crystal	space group	system	method	remark	result
short-circuited capacitor of tetragonal P42/nmc ZrO₂(100) with Ta-terminated TaN(111) electrodes	-	8 cation planes thick, clamped to the polar phase's lattice, pseudocubic indices, fourfold axis in the plane along the polar phase's long axis, rock-salt TaN strained to fit the film, abrupt single-domain model	LDA on r²SCAN+rVV10 geometries	not checked against measurements; an electrode reconstructed; an electrode reconstructed in the reference capacitor	E − E_polar for the same capacitor stack -4 meV per formula unit
bare a-Al₂O₃	-	reaction AlCl3(PMe3)* + PMe3(g) → AlCl3(PMe3)2* at a top Al atom (originally bonded to 3 O), 1.11 nm² cell	ωB97M-V//r²SCAN+rVV10	not checked against measurements; a state may be metastable; crowded by its periodic images; one patch of a glass that a learned potential made	energy change on ligand uptake -0.30 eV
formation of CH₃Si(CH₃)₂SiClF₂ from SiCl(CH₃)₃ and SiF₂ via gas-phase insertion	-	-	transition-state theory with Eckart tunneling on PW6B95-D3(BJ)//ωB97X-D3(BJ)	the same calculation in ωB97M-V missed its lab check on rates; may be far slower at low pressure	log₁₀ of the second-order rate constant (cm³ molecule⁻¹ s⁻¹) in the infinite-pressure limit at 100 °C -23.4; log₁₀ of the second-order rate constant (cm³ molecule⁻¹ s⁻¹) in the infinite-pressure limit at 200 °C -21.6; log₁₀ of the second-order rate constant (cm³ molecule⁻¹ s⁻¹) in the infinite-pressure limit at 300 °C -20.4; log₁₀ of the second-order rate constant (cm³ molecule⁻¹ s⁻¹) in the infinite-pressure limit at 400 °C -19.5
V_O–F complex near the a-Al₂O₃/a-SiO₂ interface	-	0.5 Å into the amorphous SiO2 from interface 1	HSE	one site in one model	total spin magnetisation in charge state 0 1 μB; F–Si bond length, the shortest bond of the F atom, in charge state 0 1.591 angstrom; IAO atomic charge of F for the defect in charge state 0 -0.47 e; maximum Hirshfeld spin moment on a single atom (Al), charge state 0 0.28 μB
α-cristobalite SiO₂(101) containing 4.9 Si–H bonds per nm²	-	C atom (in C2H5O2; bonded to H, 2 O and C) of reacted acetic acid (turned into C2H5O2 (with H from the slab, on Si)), coverage 0.61 per nm²	HSE06 ΔSCF on r²SCAN+rVV10 geometries	its lab check passed, but had no case like this; other products may be lower	binding energy Eb of the carbon 1s level with respect to the vacuum level of the surface without adsorbates (calibrated to one measured line) 293.63 eV
NH₂/NH-terminated a-Si₃N₄ (4.3 NH₂ nm⁻², 4.3 NH nm⁻²)	-	etch step (*N)3Si(NH2) + HF(g) + NH3(g) → (*N)3SiF + NH3(g) + NH3(g) (HF replacing NH2, with NH3 as the proton's relay), at the Si that starts bonded to N at 1.72, N at 1.75, N at 1.77 and N at 1.77 Å, whose 1.72 Å bond breaks, 1.16 nm² cell	r²SCAN+rVV10	one patch of a glass that a learned potential made; one site of one small amorphous model; the surface is metastable, as it has a lower form	zero-point energy correction to the barrier relative to the adsorbed reactant -0.06 eV; ΔZPE for co-adsorption of both molecules prior to reaction 0.23 eV
reaction MoH2Cp2* + O* → MoH2(cyclo[CCHCHCHCH])(Cp)* + OH* on Mo(111)	-	-	optB88-vdW//rev-vdW-DF2	the same calculation in rev-vdW-DF2 missed its lab check; an adsorbate's ring lies on the surface, and has nearly left its metal; further bonds break past the saddle	activation energy Ea (reference: reactants adsorbed separately) 1.31 eV
GaN (gallium nitride)	No. 186	Ni_i at a pure-edge threading dislocation with b = 1/3⟨11-20⟩, Burgers vector 1/3⟨11-20⟩, line along [0001], glide plane (1-100), core structure: 8 ring, one defect per 10.4 Å of line	HSE06 on r²SCAN geometries	not checked against measurements	most stable charge state at the dislocation core with the Fermi level at mid-gap 1 e; lowest-formation-energy charge state in the bulk crystal, EF at midgap 1 e; Fermi level above the bulk VBM at which the defect at the core changes between charge states +1 and 0 2.02 eV; Fermi level above the bulk VBM at which the defect at the core changes between charge states 0 and -1 2.28 eV; Fermi level above the bulk VBM at which the defect at the core changes between charge states -1 and -3 2.69 eV; (+2/+1) transition level above the bulk valence band maximum for the defect in bulk material 1.30 eV
NiSi₂ thermal ALD (substrate: Si-terminated NiSi₂(111), first pulse: Ni(tmeda)Cl₂, second pulse: SiH₃CH₃)	-	doses: 10 Pa for 2 s then 100 Pa for 10 s, with 5 s purges, tmeda: tetramethylethylenediamine	a mean-field microkinetic model on RPBE//rev-vdW-DF2 (worse than guessing on published processes)	this model missed its lab check; growth from the precursor alone may be false; the model has no sink for the precursor's carbon, so any that stays limits growth; some by-products' volatility is assumed; the precursor may be bound too weakly, as this method favours another spin; saturation is unsure, as dense layers rebuild the surface; no growth of NiSi2; that may be false, as this functional puts deposition too far uphill	net Ni deposition per ALD cycle at 300 °C 0.00 atoms/nm²; net Si deposition per ALD cycle at 300 °C 0.00 atoms/nm²; net Ni deposition per ALD cycle at 400 °C 0.051 atoms/nm²; net Si deposition per ALD cycle at 400 °C 0.00 atoms/nm²
distorted cubic TaN(100) without adsorbates	-	N atom (bonded to 2 H and N, and to Ta of the surface; one of 2 alike) of intact adsorbed N2H4, coverage 0.65 per nm²	r²SCAN on r²SCAN+rVV10 geometries	the thin slab distorts; the surface is metastable, as it has a lower form	Q_Bader of N (ground state) -0.85 e; q_Bader(N) with the core hole (hole charge included) -1.12 e; Bader electrons gained by the adsorbate upon core-hole creation (overestimates the charge transfer) 0.92
HfZrO4	Pc	S on O's site, polar orthorhombic phase, Hf and Zr in alternate (001) planes, charge -1, spin 1/2, on the O site with 1 Hf and 2 Zr at a mean 2.11 Å, about C1 symmetry, nucleus: Hf with 7 O at 2.03 to 2.27 Å, 3.42 Å from the atom with the most spin	PBEsol on HSE06 geometries	hardly checked against measurements for such a metal; the isotropic part lacks core polarization	A_iso(¹⁷⁷Hf) 6.12 MHz; axial part (A∥ − A_iso)/2 of the ¹⁷⁷Hf hyperfine tensor -0.46 MHz
scission of a ring bond in cyclo[C(O)CCHCH₂CHCCH₂CH₂]*, yielding CCHCH₂CHCCH₂CH₂CO*, on Pt(111)	-	-	harmonic transition-state theory on rev-vdW-DF2	this method missed its lab check on barriers	base-10 logarithm of the forward reaction rate constant in s⁻¹ at 200 °C 3.3; base-10 logarithm of the forward reaction rate constant in s⁻¹ at 300 °C 5.0; base-10 logarithm of the forward reaction rate constant in s⁻¹ at 400 °C 6.3; log₁₀ of the backward rate constant kb (s⁻¹) at 300 °C -1.8